First-principles data

According to DFT-PBEsol, tetragonal V₇Zn (space group I4/mmm, #139) has a lowest optical phonon at the zone centre (negative if imaginary) of 140.4 cm⁻¹.
According to hybrid DFT (HSE06), RbPbP (space group P63mc) has a volume of 33.5 Å³/atom.
At the PET-OMAD-S (machine-learned potential) level, rhombohedral Cu₃InSnBi (space group R3, #146) shows a lowest optical phonon at the zone centre (negative if imaginary) of 48.49 cm⁻¹.
At the DFT (r2SCAN) level, trigonal CoNi₄Al₅ (space group P3m1, #156) (2 GPa) (remark: doubtful) shows a volume of 12.4 Å³/atom.
According to evGW0@r2SCAN, hexagonal Sc₂CuAgO₄ (space group P-6m2, #187) has a computed smallest direct gap of 3.540 eV.
At the DFT-PBEsol level, monoclinic GaAlN₂ (space group Cm, #8) (under biaxial strain of +1.5% in the (100) plane) shows a computed band gap of 2.67 eV.
At the DFT-PBEsol level, cubic U₃ReO₁₂ (space group Im-3m, #229) (under biaxial strain of +2.25% in the (110) plane) (remark: doubtful) shows a longest distance from Re to its first shell of neighbours of 1.941 Å.
According to HISS, monoclinic C₄H₄N₈O₂ (space group P2₁/c, #14) has a mean electron effective mass of 4.83 m_e.
According to SCAN, monoclinic Ag₂AlBiO₄ (space group P2/m, #10) has a mean electron effective mass of 0.66 m_e.
According to DFT (r2SCAN), Rh2MnIn (space group P4/mmm) has a longitudinal speed of sound in a polycrystal of 5.299 km/s, a transverse speed of sound in a polycrystal of 2.872 km/s and an elastic Debye temperature of 384.1 K.
At the PET-OMat-S (machine-learned potential) level, NiAuAl4 (space group P3m1) shows an elastic constant C44 of 44.08 GPa, a Poisson's ratio (Hill average) of 0.361, a longitudinal speed of sound in a polycrystal of 4.788 km/s, a transverse speed of sound in a polycrystal of 2.234 km/s and an elastic Debye temperature of 301.3 K.
According to DFT-PBEsol, tetragonal Pt₅Cu₃ (space group P4/mmm, #123) has a volume of 13.7 Å³/atom.